Simulation summary

amorphous WO3 with 4.1 OH/nm² (model of the native oxide on W), reaction O-H* + HfCl4 → O-HfCl3* + HCl at a full inhibitor layer of bis(dimethylamino)dimethylsilane (bound by SiMe2(NMe2)2 + 2 H* → SiC4H13N* + C2H7N; 2.0 per nm²), less one molecule per cell,, slab cell with a surface area of 1.46 nm² by r2SCAN+rVV10 (remark: an unconfirmed saddle; one patch of a glass that a learned potential made) => transition-state Bader charge of the reacting H atom 0.55 e, transition-state Bader charge of the reacting Hf atom 2.58 e, transition-state Bader charge of the reacting Cl atom -0.61 e
α-cristobalite SiO2(101) functionalized with 4.9 NH2 groups per square nanometer, reaction N-H* + InMe3 → N-InMe2* + CH4 (first ligand exchange), lateral cell size 1.63 nm² by r2SCAN+rVV10 (remark: the surface is metastable, as it has a lower form; charges from the smooth valence density) => transition-state Bader charge of the reacting hydrogen atom 0.39 e, transition-state Bader charge of the reacting indium atom 1.33 e, transition-state Bader charge of the reacting carbon atom -0.41 e
bare Ru(0001) surface, reaction [C6H5N]H* + Ta(NMe2)5 → [C6H5N]Ta(NMe2)4* + HNMe2 (Ta(NMe2)5 = pentakis(dimethylamido)tantalum) at a full inhibitor layer of aniline (bound by aniline → C6H6N* + ½ H2; 1.9 per nm²), less one molecule per cell,, slab cell with a surface area of 1.57 nm² by r2SCAN+rVV10 => transition-state Bader charge of the reacting H atom 0.46 e, transition-state Bader charge of the reacting Ta atom 2.69 e
a-HfO2 with an OH site density of 6.7 sites/nm², reaction O-H* + RuO4 → O-RuO3(OH)*, slab cell with a surface area of 1.19 nm² by r2SCAN+rVV10 (remark: one patch of a glass that a learned potential made) => transition-state Bader charge of the reacting H atom 0.62 e, transition-state Bader charge of the reacting Ru atom 2.44 e